Calculated properties

* C9H11ClN6O2 (space group P21): r2SCAN+rVV10 electrons per atom (filled shells, N 2p) 3.1, band centre from the valence band top (filled shells, N 2p) -4.76 eV, electrons per atom (filled shells, Cl 3p) 5.2, band centre from the valence band top (filled shells, Cl 3p) -2.47 eV
* Sc3RhGa2AlGe2 (space group Amm2): r²SCAN electrons per atom (filled shells, Ge 4p) 3.2, band centre from the Fermi level (filled shells, Ge 4p) -3.54 eV
* ordered Cd0.25Zn0.75Te (space group P-43m): r2SCAN+rVV10 electrons per atom (filled shells, Te 5p) 5.1, band centre from the valence band top (filled shells, Te 5p) -2.35 eV
* Sr2MgAl3 (space group R-3m): r²SCAN electrons per atom (filled shells, Al 3p) 2.8, band centre from the Fermi level (filled shells, Al 3p) -2.09 eV